Calculated properties

| Crystal | Symmetry | Theory | Mean atomic volume [Å³ per atom] |
|---|---|---|---|
| Hg2Zn3Se3Te2 | Cm | vdW-DF2 | 31 |
| CoGeMnTi | F-43m | HSE | 12 |